Crystal & Symmetry & Theory & Result & experiment \\
\hline
Ag3GeTe4 & I-42m & r²SCAN+rVV10 & D_calc 6.17 g/cm³; signed distance to the hull of all other phases (positive above) 26 meV per atom; cohesive energy per atom 2.99 eV/atom; density of states at the Fermi level 0.59 per eV per atom & - \\
MgAgAs-type HfNiSn & - & r2SCAN meta-GGA & D_calc 10.57 g/cm³; signed distance to the hull of all other phases (positive above) -197 meV per atom; cohesive energy per atom 5.45 eV/atom & density 10.5 g/cm³ (AgAsMg type, powder, X-ray density) \\
Cu2CdSnTeS3 & Cm, monoclinic & r²SCAN+rVV10 & D_calc 5.28 g/cm³; signed distance to the hull of all other phases (positive above) 39 meV per atom; cohesive energy per atom 3.53 eV/atom & - \\
SrZn2As2 & P-3m1, trigonal & r2SCAN meta-GGA & D_calc 5.47 g/cm³; signed distance to the hull of all other phases (positive above) -91 meV per atom; cohesive energy per atom 2.91 eV/atom & - \\
MgInGaS4 & P4122, tetragonal & r2SCAN meta-GGA & D_calc 3.89 g/cm³; signed distance to the hull of all other phases (positive above) 36 meV per atom; cohesive energy per atom 3.71 eV/atom & - \\
Sr2Pt4SbAs2 & I-4m2, tetragonal & r2SCAN meta-GGA & D_calc 10.30 g/cm³; signed distance to the hull of all other phases (positive above) 54 meV per atom; cohesive energy per atom 4.70 eV/atom; density of states at the Fermi level 0.51 per eV per atom & - \\
LaAlS3 & Pnma, orthorhombic & r²SCAN+rVV10 & D_calc 4.39 g/cm³; signed distance to the hull of all other phases (positive above) 26 meV per atom; cohesive energy per atom 5.35 eV/atom & - \\
ZrNiGa & P-62m, hexagonal & r2SCAN meta-GGA & D_calc 7.82 g/cm³; signed distance to the hull of all other phases (positive above) -45 meV per atom; cohesive energy per atom 5.09 eV/atom; density of states at the Fermi level 0.29 per eV per atom & - \\
Hf2N & P42/mnm, tetragonal & DFT (PBEsol) & D_calc 13.62 g/cm³; signed distance to the hull of all other phases (positive above) -9 meV per atom; density of states at the Fermi level 0.42 per eV per atom & - \\
Pr3Ir4Si4 & Immm, orthorhombic & r2SCAN meta-GGA & D_calc 10.25 g/cm³; signed distance to the hull of all other phases (positive above) 22 meV per atom; density of states at the Fermi level 0.54 per eV per atom & - \\
Hf2CdN & Cmcm & r2SCAN meta-GGA & D_calc 12.26 g/cm³; signed distance to the hull of all other phases (positive above) 21 meV per atom; cohesive energy per atom 5.65 eV/atom; density of states at the Fermi level 0.39 per eV per atom & - \\
MgCrO4 & C2/m, monoclinic & r2SCAN meta-GGA & D_calc 3.16 g/cm³; signed distance to the hull of all other phases (positive above) 14 meV per atom; cohesive energy per atom 5.01 eV/atom & - \\